Relaxed structures from a DFT study of a regular In-O bond near the interface of Al2O3 on cation-terminated In0.5Ga0.5As(001)

They can include metastable forms and reference structures, such as a clean host or a free molecule. Learned potentials proposed many of the starting structures, and made any amorphous part.

A reaction's end (Al58As48Ga28H4In28O98), relaxed in r2SCAN:
264
Lattice="11.849 0 0 0 11.7451 0 0.4268 0.5867 31.418" pbc="T T T"
In 6.549 5.624 0.032
In 0.467 0.116 0.067
Ga 9.112 3.132 0.102
O 7.899 10.607 0.126
Ga 2.673 3.307 0.239
In 11.449 6.609 0.276
In 6.152 0.071 0.452
Ga 8.993 9.284 0.847
Ga 2.925 9.184 0.876
As 4.402 4.739 1.515
As 7.669 1.815 1.664
As 10.279 4.713 1.662
As 7.559 7.473 1.748
As 1.701 1.669 1.829
As 1.569 7.472 1.834
As 10.568 10.782 1.891
As 4.451 10.64 2.013
In 0.076 3.226 3.121
In 5.948 3.276 3.081
Ga 9.046 0.373 3.228
Ga 3.133 6.087 3.188
Ga 8.911 6.08 3.244
In 6.028 8.97 3.285
In 0.106 9.12 3.321
Ga 3.034 0.357 3.399
As 1.721 4.639 4.632
As 7.668 10.545 4.624
As 4.492 1.805 4.721
As 10.34 1.845 4.714
As 7.55 4.636 4.694
As 4.364 7.596 4.73
As 10.325 7.575 4.678
As 1.715 10.552 4.793
In 6.073 0.252 6.129
In 0.13 6.13 6.113
Ga 8.99 9.081 6.132
In 11.921 0.317 6.164
Ga 3.071 3.226 6.158
Ga 8.955 3.235 6.182
In 6.008 6.145 6.171
Ga 3.059 9.085 6.226
As 7.629 1.733 7.64
As 1.706 1.762 7.626
As 4.417 4.679 7.642
As 10.36 4.691 7.612
As 1.685 7.6 7.64
As 7.614 7.638 7.616
As 4.458 10.563 7.629
As 10.34 10.55 7.611
Ga 3.079 0.286 9.073
Ga 8.997 0.266 9.096
In 6.03 3.214 9.097
In 11.943 3.216 9.1
Ga 3.058 6.141 9.093
Ga 9.003 6.17 9.059
In 6.022 9.089 9.117
In 11.923 9.077 9.087
As 7.647 4.709 10.532
As 1.696 10.553 10.514
As 4.432 1.749 10.56
As 10.368 1.724 10.573
As 1.679 4.71 10.564
As 4.432 7.58 10.565
As 10.35 7.595 10.573
As 7.631 10.554 10.571
In 11.982 0.25 12.038
In 6.073 0.325 12.033
Ga 3.059 3.24 11.986
Ga 9.012 3.248 11.994
Ga 3.019 9.05 11.961
Ga 8.972 9.055 12.021
In 6.077 6.159 12.052
In 11.948 6.15 12.084
As 4.429 10.5 13.344
As 1.704 1.801 13.46
As 7.663 1.839 13.485
As 10.376 4.643 13.548
As 4.445 4.676 13.467
As 1.666 7.665 13.547
As 10.355 10.497 13.457
As 7.66 7.604 13.57
Ga 3.097 11.982 14.737
Ga 9.057 0.312 14.85
Ga 3.098 6.166 14.9
In 6.015 9.165 14.918
In 6.008 3.236 15
Ga 9.011 6.077 15.044
In 11.949 3.164 15.062
In 11.78 8.994 15.067
As 1.586 10.713 16.192
As 7.535 10.815 16.243
As 4.525 1.494 16.304
As 1.844 4.648 16.383
As 4.45 7.632 16.394
As 10.412 1.586 16.507
As 7.638 4.616 16.541
As 10.329 7.441 16.689
Ga 2.771 9.053 17.465
Ga 3.101 2.895 17.628
Ga 8.715 9.157 17.551
In 6.365 6.528 17.801
Ga 8.976 2.944 17.977
In 0.477 0.458 18.065
In 0.484 6.059 18.097
In 6.197 0.575 18.181
O 1.487 7.879 18.176
O 7.191 8.341 18.373
O 1.637 2.156 18.583
O 7.95 1.652 18.896
O 4.386 3.276 18.947
H 9.799 3.866 18.924
O 2.561 10.008 19.113
O 8.817 10.104 19.174
H 6.636 11.014 19.355
O 3.483 6.007 19.51
O 4.332 0.573 19.618
O 0.759 4.703 19.735
Al 1.214 8.717 19.693
Al 4.665 4.795 19.782
O 6.16 5.799 19.783
Al 7.116 9.419 19.804
O 11.432 9.347 19.862
O 11.702 11.785 19.988
Al 1.179 3.014 20.059
Al 10.216 10.681 20.15
Al 3.774 10.745 20.189
O 5.213 9.585 20.309
Al 4.4 2.175 20.56
O 11.985 7.135 20.559
Al 8.064 1.486 20.721
O 11.499 2.555 20.804
O 6.304 2.154 20.868
Al 3.219 6.822 20.985
O 2.387 8.332 20.996
H 5.022 8.972 21.037
O 9.622 0.54 21.111
O 2.641 2.959 21.068
Al 0.552 5.602 21.228
O 7.293 8.221 21.181
Al 6.31 6.702 21.34
O 4.827 4.005 21.375
Al 10.998 8.422 21.404
O 8.596 3.124 21.47
O 9.619 9.684 21.543
Al 11.455 0.897 21.64
Al 10.327 3.343 21.917
Al 6.739 3.67 21.883
O 3.064 10.675 21.856
O 7.39 11.888 21.885
O 2.224 5.683 21.975
O 4.67 7.004 21.973
O 4.332 1.192 22.176
O 11.017 4.977 22.168
O 7 5.42 22.343
O 1.266 1.002 22.4
Al 3.129 4.09 22.43
O 9.903 7.423 22.46
Al 8.504 8.592 22.527
Al 2.152 9.255 22.514
Al 6.028 1.053 22.579
O 0.353 9.094 22.563
Al 9.03 11.449 22.783
Al 2.873 12.168 22.845
O 10.908 11.498 23.073
O 11.026 2.385 23.245
O 6.558 2.671 23.326
Al 10.333 6.05 23.461
O 1.635 3.791 23.595
O 4.203 4.78 23.687
O 2.913 8.122 23.671
O 8.543 9.973 23.729
Al 1.049 2.119 23.8
Al 3.819 6.575 23.827
O 7.611 7.678 23.833
O 8.862 1.154 23.92
Al 11.832 10.268 23.869
Al 7.369 5.962 24.015
O 1.795 10.344 24.145
O 9.025 5.162 24.216
O 2.817 1.347 24.369
O 11.786 6.383 24.434
O 6.201 12.184 24.353
Al 7.362 1.76 24.577
Al 1.207 5.123 24.739
O 5.265 6.8 24.791
Al 10.329 1.663 24.873
Al 8.169 8.926 25.128
Al 2.415 8.993 25.143
O 12.108 1.458 25.227
O 6.85 4.798 25.231
Al 5.078 4.716 25.25
O 2.657 5.941 25.267
O 11.023 9.553 25.255
O 6.351 9.53 25.412
O 9.473 7.554 25.566
Al 8.572 4.126 25.705
Al 11.413 7.775 25.721
O 10.257 3.342 25.785
Al 6.09 11.223 25.84
Al 3.722 1.495 25.887
Al 5.396 8.152 25.936
O 7.848 2.508 26.047
O 4.656 3.063 25.961
O 1.253 8.305 26.244
O 1.053 4.301 26.31
O 3.735 8.763 26.267
O 9.761 12.232 26.258
O 4.59 11.819 26.523
O 8.595 9.687 26.721
Al 10.285 10.502 26.712
Al 0.761 1.042 26.833
O 4.556 5.37 26.935
Al 2.643 5.101 27.031
O 2.413 1.494 27.121
Al 11.437 3.652 27.089
Al 9.386 6.639 27.068
O 11.151 6.554 27.054
O 6.583 7.467 27.113
O 12.11 11.171 27.068
O 6.962 12.04 27.197
O 8.742 5.024 27.255
Al 8.475 1.264 27.352
Al 2.61 8.088 27.633
Al 4.881 3.664 27.736
O 11.569 2.057 27.87
O 1.933 6.439 27.999
Al 7.637 8.822 28.058
O 3.124 3.804 28.214
Al 5.614 6.327 28.162
O 10.831 9.443 28.218
Al 5.435 12.098 28.349
O 4.175 7.553 28.447
O 4.933 2.085 28.457
O 8.816 2.646 28.534
O 6.29 4.606 28.492
Al 12.119 6.193 28.453
O 8.877 7.447 28.484
O 6.066 9.707 28.462
Al 12.219 10.411 28.626
Al 8.034 4.204 28.725
O 11.76 4.482 28.687
O 1.965 9.519 28.714
Al 3.1 1.948 28.756
O 9.253 12.027 28.801
O 3.729 11.895 29.141
Al 10.567 1.4 29.222
Al 10.005 8.464 29.47
Al 5.205 8.564 29.457
O 8.447 9.487 29.54
O 11.444 7.172 29.685
O 11.756 11.765 29.728
O 6.202 7.114 29.77
Al 3.035 10.475 29.776
Al 8.089 11.152 29.785
O 6.538 12.03 29.828
O 1.737 2.123 29.918
Al 0.651 3.526 30.019
O 8.347 4.739 30.437
O 10.903 2.666 30.568
O 4.191 9.387 30.605
H 4.143 3.252 30.687
O 1.5 4.644 31.066
O 10.48 8.814 31.185
O 2.153 10.79 31.263

A reaction's end (Al58As48Ga28H4In28O98), relaxed in HSE06:
264
Lattice="11.849 0 0 0 11.7451 0 0.4268 0.5867 31.418" pbc="T T T"
In 6.515 5.636 0.029
In 0.501 0.102 0.076
Ga 9.09 3.13 0.079
O 7.875 10.583 0.126
Ga 2.671 3.303 0.238
In 11.422 6.609 0.276
In 6.149 0.051 0.462
Ga 2.932 9.164 0.849
Ga 8.973 9.269 0.843
As 4.403 4.729 1.525
As 7.658 1.806 1.659
As 10.269 4.702 1.656
As 1.696 1.669 1.836
As 1.553 7.47 1.825
As 7.54 7.46 1.757
As 10.564 10.769 1.878
As 4.447 10.62 2.014
In 0.062 3.221 3.124
In 5.947 3.265 3.085
Ga 9.041 0.365 3.222
Ga 3.118 6.083 3.186
Ga 8.905 6.07 3.246
In 6.02 8.96 3.297
In 0.099 9.115 3.319
Ga 3.029 0.345 3.4
As 1.702 4.637 4.635
As 7.655 10.542 4.629
As 4.487 1.799 4.723
As 10.333 1.837 4.716
As 7.538 4.629 4.698
As 4.356 7.587 4.735
As 10.321 7.572 4.678
As 1.7 10.547 4.796
In 6.06 0.248 6.136
In 0.117 6.128 6.121
Ga 8.981 9.076 6.136
In 11.91 0.312 6.167
Ga 3.059 3.221 6.161
Ga 8.944 3.228 6.187
In 5.997 6.136 6.175
Ga 3.048 9.079 6.23
As 7.609 1.73 7.649
As 1.688 1.758 7.631
As 4.408 4.676 7.649
As 10.349 4.689 7.619
As 1.667 7.601 7.649
As 7.599 7.632 7.619
As 10.332 10.549 7.619
As 4.445 10.56 7.636
Ga 3.057 0.28 9.086
Ga 8.982 0.263 9.105
In 6.012 3.209 9.108
In 11.93 3.215 9.104
Ga 3.047 6.143 9.102
Ga 8.986 6.165 9.071
In 6.012 9.086 9.117
In 11.916 9.084 9.098
As 7.621 4.706 10.548
As 1.666 10.563 10.547
As 4.417 1.74 10.569
As 10.356 1.726 10.578
As 1.661 4.708 10.568
As 4.423 7.592 10.573
As 10.345 7.598 10.577
As 7.612 10.548 10.579
In 6.049 0.309 12.042
Ga 3.035 3.229 11.991
Ga 8.994 3.24 12.005
Ga 3.012 9.059 11.981
Ga 8.964 9.053 12.027
In 11.946 0.264 12.074
In 6.048 6.159 12.064
In 11.943 6.158 12.086
As 4.405 10.518 13.384
As 1.66 1.826 13.49
As 7.634 1.826 13.49
As 4.416 4.668 13.466
As 10.366 4.654 13.542
As 10.319 10.502 13.493
As 7.657 7.593 13.572
As 1.666 7.658 13.554
Ga 3.083 0.295 14.776
Ga 9 0.307 14.894
Ga 3.052 6.114 14.924
In 6.003 9.135 14.902
In 5.989 3.242 14.985
In 11.936 3.233 15.096
Ga 9.025 6.079 15.062
In 11.804 9.013 15.057
As 1.595 10.708 16.221
As 4.527 1.55 16.328
As 7.471 10.789 16.313
As 4.488 7.542 16.364
As 10.381 1.609 16.491
As 7.65 4.569 16.529
As 1.752 4.726 16.492
As 10.383 7.457 16.674
H 4.383 10.783 17.074
H 4.851 10.225 17.279
Ga 2.868 9.022 17.41
Ga 8.758 9.126 17.504
Ga 3.071 2.945 17.639
In 6.41 6.461 17.8
In 0.425 0.511 18.017
Ga 8.901 2.857 18.007
O 1.507 7.989 18.18
In 6.12 0.479 18.294
In 0.463 6.193 18.308
O 7.367 8.184 18.385
O 1.629 2.141 18.589
O 7.89 1.533 18.94
O 4.348 3.343 18.954
H 9.672 3.762 19.01
O 2.826 10.002 19.096
O 8.771 10.162 19.129
O 3.402 6.027 19.523
O 4.363 0.71 19.59
Al 1.372 8.981 19.61
O 5.755 10.269 19.696
O 0.742 4.638 19.766
Al 4.604 4.844 19.802
O 6.093 5.837 19.79
Al 7.237 9.31 19.765
O 11.532 9.353 19.864
O 11.667 11.781 19.935
Al 1.179 2.972 20.078
Al 10.217 10.646 20.136
Al 4.065 10.791 20.135
O 11.803 6.967 20.474
Al 4.404 2.253 20.58
Al 8.056 1.49 20.762
O 11.499 2.511 20.829
O 6.31 2.211 20.896
Al 3.131 6.815 21.005
O 2.293 8.317 20.963
O 9.611 0.497 21.121
O 2.631 2.942 21.092
O 7.229 8.211 21.194
Al 0.487 5.526 21.252
Al 11.036 8.35 21.35
O 4.79 4.025 21.383
Al 6.233 6.716 21.36
O 9.619 9.547 21.419
O 8.607 3.107 21.505
Al 11.459 0.849 21.625
O 3.218 10.629 21.792
Al 6.741 3.692 21.911
O 7.388 11.942 21.926
Al 10.333 3.292 21.952
O 2.152 5.665 21.994
O 4.587 6.931 21.988
O 4.344 1.198 22.167
O 10.994 4.917 22.24
O 1.283 0.933 22.384
Al 3.099 4.089 22.441
O 6.966 5.441 22.355
O 9.926 7.397 22.476
Al 8.525 8.555 22.496
O 0.374 9.046 22.534
Al 2.191 9.256 22.472
Al 6.024 1.092 22.61
Al 9.023 11.491 22.805
Al 2.907 12.116 22.812
O 10.908 11.438 23.016
O 11.045 2.328 23.26
O 6.564 2.693 23.353
Al 10.313 6.038 23.497
O 1.64 3.75 23.612
O 2.92 8.105 23.632
O 4.189 4.763 23.696
O 8.582 9.964 23.666
Al 1.07 2.064 23.789
Al 3.84 6.566 23.803
O 7.632 7.689 23.834
Al 11.843 10.224 23.816
O 8.886 1.157 23.954
Al 7.317 5.986 24.04
O 1.826 10.33 24.065
O 8.986 5.18 24.246
O 6.213 0.462 24.378
O 2.832 1.288 24.355
O 11.786 6.363 24.445
Al 7.38 1.772 24.59
Al 1.216 5.111 24.728
O 5.304 6.813 24.745
Al 10.343 1.689 24.914
Al 8.205 8.943 25.095
Al 2.433 8.978 25.092
O 12.123 1.461 25.236
Al 5.065 4.678 25.246
O 6.828 4.792 25.243
O 11.057 9.562 25.239
O 2.661 5.943 25.251
O 6.385 9.553 25.401
O 9.506 7.57 25.551
Al 8.563 4.147 25.72
Al 11.433 7.774 25.706
O 10.267 3.366 25.798
Al 3.726 1.478 25.881
Al 5.425 8.166 25.898
Al 6.117 11.236 25.863
O 7.869 2.521 26.048
O 4.645 3.049 25.966
O 1.277 8.317 26.21
O 3.756 8.765 26.213
O 9.782 0.509 26.291
O 1.061 4.314 26.311
O 4.616 11.83 26.542
O 8.626 9.706 26.686
Al 10.317 10.513 26.695
Al 0.772 1.056 26.839
O 4.552 5.373 26.909
Al 2.644 5.114 27.017
O 2.426 1.495 27.12
Al 11.452 3.67 27.097
O 11.164 6.577 27.056
Al 9.401 6.662 27.055
O 6.595 7.481 27.088
O 12.128 11.184 27.062
O 6.983 12.061 27.217
O 8.735 5.061 27.256
Al 8.49 1.301 27.379
Al 2.631 8.102 27.592
Al 4.872 3.68 27.734
O 11.585 2.073 27.877
O 1.946 6.462 27.981
Al 7.659 8.85 28.028
Al 5.617 6.345 28.13
O 3.123 3.82 28.207
O 10.853 9.461 28.208
Al 12.136 6.213 28.449
O 4.191 7.573 28.404
O 6.092 9.711 28.446
Al 5.445 12.134 28.355
O 4.934 2.112 28.472
O 8.762 2.691 28.526
O 6.272 4.634 28.479
O 8.888 7.477 28.465
Al 0.4 10.413 28.609
Al 8.01 4.241 28.722
O 11.777 4.501 28.688
O 1.995 9.535 28.68
Al 3.105 1.964 28.754
O 9.266 12.084 28.845
O 3.743 11.913 29.139
Al 10.632 1.378 29.242
Al 5.22 8.571 29.425
Al 10.016 8.485 29.452
O 8.473 9.525 29.5
O 11.468 7.195 29.681
O 11.8 11.758 29.726
O 6.193 7.115 29.757
Al 3.058 10.483 29.754
Al 8.09 11.175 29.78
O 6.535 12.042 29.838
O 1.74 2.129 29.915
Al 0.656 3.532 30.019
O 8.319 4.759 30.444
O 10.903 2.675 30.557
O 4.203 9.384 30.578
H 4.146 3.245 30.688
O 1.502 4.637 31.073
O 10.451 8.794 31.182
O 2.173 10.784 31.24

A reaction's end (Al58As48Ga28H4In28O98), relaxed in HSE06:
264
Lattice="11.849 0 0 0 11.7451 0 0.4268 0.5867 31.418" pbc="T T T"
In 6.51 5.639 0.029
In 0.497 0.09 0.09
Ga 9.078 3.124 0.077
O 7.875 10.582 0.131
Ga 2.667 3.297 0.24
In 11.411 6.605 0.275
In 6.141 0.044 0.467
Ga 8.968 9.263 0.848
Ga 2.926 9.153 0.855
As 4.399 4.721 1.514
As 10.262 4.693 1.649
As 7.652 1.799 1.655
As 1.694 1.662 1.836
As 1.547 7.456 1.82
As 7.535 7.455 1.756
As 10.559 10.759 1.88
As 4.442 10.61 2.015
In 0.055 3.212 3.12
In 5.94 3.257 3.078
Ga 9.035 0.357 3.218
Ga 3.112 6.067 3.177
Ga 8.9 6.061 3.241
In 6.015 8.951 3.297
In 0.095 9.102 3.315
Ga 3.025 0.335 3.398
As 1.7 4.624 4.626
As 7.652 10.532 4.621
As 4.484 1.789 4.714
As 10.329 1.824 4.707
As 7.532 4.618 4.686
As 4.351 7.568 4.722
As 10.316 7.56 4.67
As 1.696 10.533 4.785
In 6.056 0.238 6.127
In 0.114 6.116 6.109
Ga 8.977 9.065 6.129
In 11.904 0.295 6.157
Ga 3.054 3.205 6.152
Ga 8.938 3.216 6.174
In 5.993 6.122 6.166
Ga 3.042 9.058 6.213
As 1.682 1.739 7.616
As 7.607 1.719 7.634
As 4.406 4.658 7.635
As 10.346 4.674 7.598
As 1.662 7.587 7.635
As 7.595 7.617 7.606
As 4.44 10.536 7.61
As 10.33 10.534 7.609
Ga 3.047 0.243 9.058
Ga 8.981 0.257 9.091
In 6.01 3.194 9.098
In 11.919 3.193 9.084
Ga 3.042 6.124 9.082
Ga 8.988 6.15 9.053
In 6.007 9.074 9.1
In 11.907 9.062 9.091
As 4.42 1.688 10.527
As 1.659 4.681 10.537
As 7.629 4.691 10.527
As 4.413 7.578 10.546
As 1.648 10.551 10.535
As 10.348 1.72 10.57
As 10.346 7.569 10.566
As 7.617 10.532 10.551
Ga 3.024 3.164 11.924
In 6.064 0.29 12.021
Ga 8.996 3.239 12.01
In 6.065 6.165 12.023
Ga 2.989 9.031 11.955
Ga 8.97 9.046 12.005
In 11.927 0.251 12.073
In 11.941 6.113 12.073
As 4.446 4.589 13.341
As 4.404 10.494 13.334
As 1.638 1.833 13.48
As 7.643 1.802 13.482
As 1.64 7.637 13.533
As 7.662 7.597 13.539
As 10.295 10.498 13.488
As 10.363 4.644 13.566
Ga 3.045 11.988 14.702
Ga 3.072 6.013 14.75
Ga 9.012 0.32 14.935
In 6.029 3.274 14.943
In 5.975 9.102 14.87
In 11.817 3.109 15.144
Ga 9.074 6.157 15.075
In 11.731 8.966 15.06
As 1.633 10.62 16.141
As 4.472 1.579 16.22
As 4.517 7.344 16.181
As 7.401 10.778 16.307
As 1.783 4.658 16.375
As 7.733 4.534 16.5
As 10.49 1.384 16.61
As 10.402 7.462 16.756
Ga 3.113 9.025 17.197
Ga 8.722 9.121 17.473
Ga 3.065 2.932 17.604
In 6.438 6.403 17.726
H 4.292 9.895 17.839
Ga 9.009 2.783 17.966
In 6.096 0.682 18.075
O 1.792 8.151 18.239
In 0.881 11.944 18.274
In 1.289 6.143 18.432
O 7.283 8.186 18.352
O 1.687 2.106 18.63
O 7.86 1.553 18.911
O 4.319 3.378 18.94
H 5.159 9.615 18.923
H 9.695 3.718 19.002
O 8.682 10.148 19.159
O 2.311 10.611 19.407
O 4.527 0.688 19.625
O 3.251 6.045 19.559
Al 1.348 9.112 19.636
O 5.98 5.914 19.75
O 0.785 4.623 19.82
Al 4.536 4.882 19.8
Al 7.251 9.215 19.785
O 11.45 9.318 19.768
O 5.485 9.881 19.819
O 11.611 11.765 20.002
Al 1.182 2.944 20.102
Al 10.17 10.644 20.12
Al 3.85 10.917 20.238
Al 4.438 2.301 20.583
O 12.061 7.054 20.566
Al 8.025 1.497 20.734
O 6.316 2.281 20.892
O 11.5 2.503 20.851
O 2.452 8.497 20.922
O 9.562 0.508 21.134
O 2.634 2.933 21.11
Al 3.093 6.903 21.071
O 7.266 8.168 21.21
Al 0.512 5.535 21.29
Al 11.076 8.367 21.324
O 4.751 4.076 21.369
Al 6.212 6.71 21.351
O 9.633 9.556 21.429
O 8.606 3.116 21.506
Al 11.433 0.838 21.646
Al 10.331 3.3 21.95
Al 6.803 3.701 21.924
O 7.329 11.939 21.895
O 2.179 5.696 22.048
O 4.581 6.929 21.989
O 3.292 10.706 21.96
O 4.338 1.283 22.175
O 10.985 4.932 22.224
O 6.969 5.45 22.341
O 1.268 0.948 22.421
Al 3.109 4.095 22.45
O 9.969 7.405 22.454
Al 8.559 8.552 22.504
O 0.405 9.142 22.468
Al 2.22 9.329 22.504
Al 6.01 1.113 22.625
Al 8.993 11.503 22.802
Al 2.915 0.467 22.864
O 10.877 11.465 23.049
O 11.02 2.356 23.282
O 6.565 2.708 23.361
Al 10.311 6.044 23.493
O 1.62 3.772 23.605
O 2.9 8.103 23.626
O 4.191 4.752 23.718
O 8.566 9.972 23.661
Al 1.027 2.099 23.802
Al 3.825 6.557 23.821
O 7.655 7.691 23.832
Al 11.836 10.245 23.817
O 8.855 1.163 23.954
Al 7.302 5.998 24.041
O 1.796 10.32 24.124
O 8.979 5.187 24.237
O 6.189 0.475 24.382
O 2.824 1.339 24.395
O 11.779 6.371 24.446
Al 7.361 1.781 24.608
Al 1.209 5.124 24.736
O 5.312 6.826 24.726
Al 10.32 1.688 24.921
Al 2.409 8.957 25.107
Al 8.197 8.951 25.095
O 12.104 1.472 25.248
O 6.827 4.797 25.241
O 11.043 9.556 25.228
Al 5.071 4.656 25.257
O 2.653 5.956 25.255
O 6.375 9.556 25.395
O 9.499 7.573 25.56
Al 8.561 4.155 25.722
Al 11.417 7.775 25.718
O 10.258 3.373 25.808
Al 3.724 1.483 25.917
Al 5.417 8.168 25.894
Al 6.106 11.237 25.867
O 4.661 3.038 25.986
O 7.864 2.531 26.054
O 1.258 8.305 26.232
O 3.743 8.744 26.215
O 9.766 0.51 26.29
O 1.06 4.314 26.312
O 4.606 11.821 26.553
O 8.614 9.711 26.684
Al 10.307 10.514 26.691
Al 0.765 1.053 26.844
O 4.546 5.371 26.904
Al 2.64 5.112 27.026
O 2.416 1.491 27.142
Al 11.449 3.667 27.102
O 11.152 6.562 27.058
Al 9.39 6.662 27.062
O 6.583 7.483 27.084
O 12.114 11.182 27.059
O 6.976 12.065 27.215
O 8.715 5.066 27.259
Al 8.48 1.308 27.39
Al 2.623 8.093 27.604
Al 4.867 3.677 27.751
O 11.574 2.068 27.88
O 1.939 6.453 27.99
Al 7.647 8.855 28.028
Al 5.608 6.35 28.133
O 3.119 3.818 28.213
O 10.844 9.456 28.2
O 4.183 7.567 28.413
O 6.074 9.716 28.437
Al 5.44 12.124 28.365
O 4.927 2.104 28.479
O 8.724 2.694 28.532
O 6.256 4.641 28.49
Al 12.127 6.206 28.453
O 8.875 7.481 28.466
Al 0.395 10.402 28.603
Al 7.994 4.247 28.728
O 11.773 4.495 28.693
O 1.99 9.531 28.682
Al 3.1 1.959 28.775
O 9.268 12.091 28.849
O 3.738 11.908 29.152
Al 10.648 1.36 29.253
Al 5.214 8.573 29.426
Al 10.006 8.486 29.452
O 8.465 9.532 29.494
O 11.458 7.195 29.678
O 11.805 11.742 29.727
O 6.196 7.125 29.753
Al 3.049 10.479 29.762
Al 8.095 11.181 29.789
O 6.535 12.037 29.84
O 1.726 2.121 29.922
Al 0.647 3.527 30.028
O 8.311 4.764 30.445
O 10.895 2.666 30.557
O 4.197 9.381 30.58
H 4.13 3.225 30.683
O 1.498 4.633 31.075
O 10.442 8.792 31.178
O 2.165 10.773 31.248
